Simulation summary

GdOs2Si2 in I4/mmm
functional: DFT (r2SCAN)
formation enthalpy: -0.8 eV/atom